Computed values

Ca2Ru2GeSi (space group P4mm) by DFT-r2SCAN -> Ca 3d partial density of states at the Fermi level per eV per Ca atom 0.16, Ru 4d partial density of states at the Fermi level per eV per Ru atom 0.42, Ge 4s partial density of states at the Fermi level per eV per Ge atom 0.012, Ge 4p partial density of states at the Fermi level per eV per Ge atom 0.28, Si 3p partial density of states at the Fermi level per eV per Si atom 0.27
ScNiPd (space group C2/m) by DFT-r2SCAN -> Sc 3d partial density of states at the Fermi level per eV per Sc atom 0.48, Ni 3d partial density of states at the Fermi level per eV per Ni atom 0.25, Pd 4d partial density of states at the Fermi level per eV per Pd atom 0.12
YPdZnGa2 (space group I-4m2) by DFT-r2SCAN -> Y 4d partial density of states at the Fermi level per eV per Y atom 0.98, Pd 4d partial density of states at the Fermi level per eV per Pd atom 0.32, Zn 3d partial density of states at the Fermi level per eV per Zn atom 0.020, Ga 4s partial density of states at the Fermi level per eV per Ga atom 0.050, Ga 4p partial density of states at the Fermi level per eV per Ga atom 0.47
La5P4F (space group I4) by r²SCAN+rVV10 -> La 5d partial density of states at the Fermi level per eV per La atom 0.51, La 4f partial density of states at the Fermi level per eV per La atom 0.071, P 3p partial density of states at the Fermi level per eV per P atom 0.066, F 2p partial density of states at the Fermi level per eV per F atom 0.022
Ca2HfPt4Ga3 (space group P-4m2) by DFT-r2SCAN -> Ca 3d partial density of states at the Fermi level per eV per Ca atom 0.38, Hf 5d partial density of states at the Fermi level per eV per Hf atom 1.16, Pt 5d partial density of states at the Fermi level per eV per Pt atom 0.25, Ga 4s partial density of states at the Fermi level per eV per Ga atom 0.041, Ga 4p partial density of states at the Fermi level per eV per Ga atom 0.51
Y2Pd3PtIn2 (space group P3m1) by DFT-r2SCAN -> Y 4d partial density of states at the Fermi level per eV per Y atom 0.70, Pd 4d partial density of states at the Fermi level per eV per Pd atom 0.18, Pt 5d partial density of states at the Fermi level per eV per Pt atom 0.21, In 5s partial density of states at the Fermi level per eV per In atom 0.049, In 5p partial density of states at the Fermi level per eV per In atom 0.84
Ba2Ag4Sb3As (space group P-4m2) by r²SCAN+rVV10 -> Ba 5d partial density of states at the Fermi level per eV per Ba atom 0.23, Ag 4d partial density of states at the Fermi level per eV per Ag atom 0.11, Sb 5s partial density of states at the Fermi level per eV per Sb atom 0.021, Sb 5p partial density of states at the Fermi level per eV per Sb atom 0.63, As 4s partial density of states at the Fermi level per eV per As atom 0.039, As 4p partial density of states at the Fermi level per eV per As atom 0.56
Ca2Cu3Si (space group P63/mmc) by DFT-r2SCAN -> Ca 3d partial density of states at the Fermi level per eV per Ca atom 0.53, Cu 3d partial density of states at the Fermi level per eV per Cu atom 0.097, Si 3p partial density of states at the Fermi level per eV per Si atom 0.36